| Compound | Space group | Case | Functional | Remark | E_f [eV per atom] |
|---|---|---|---|---|---|
| AuBr₂K | P6₃/mmc | - | PBEsol | - | -0.95 |
| MnBiSbO6 | P312 | - | HSE06 | - | -1.23 |
| Ge₂Ir | Pnnm | - | HSE06 | - | -0.32 |
| Al₂As₃Ga | C222 | - | HSE06 | doubtful: it includes the strain energy of another functional's geometry | -0.58 |
| Cu₂I₄Mg | I4̄2m | - | r2SCAN | - | -0.74 |
| Na2Be2SbAs | P-6m2 | 1 + 1 superlattice | PET-MAD-S 1.6 (machine-learned potential) | - | -0.38 |
| CaScSb | I4/mmm | - | PET-OMAD-S (machine-learned potential) | - | -0.88 |
| In4GaPSb4 | R3m | - | SevenNet-l3i5 (machine-learned potential) | - | -0.08 |
| Pb₂S₃Sr | Immm | - | r2SCAN+rVV10 | - | -1.34 |
| MgPd₅Te | P4/mmm | - | r2SCAN | - | -0.47 |
| Al₃CN₂Ti₆ | Cm | - | HSE06 | - | -1.12 |
| OTi₃ | R3̄c | - | LDA | - | -1.65 |
| In₃Mg₃PdRh₂ | P6̄2m | - | vdW-DF-C09 | doubtful: it includes the strain energy of another functional's geometry | -0.39 |
| Mo₂N₂TiV | Imm2 | - | r2SCAN | - | -0.80 |
| BaLi₂Te₂ | I4/mmm | - | r2SCAN | - | -1.54 |
| Fe₅Ni₃ | R32 | - | PET-OMat-S (machine-learned potential) | - | 0.10 |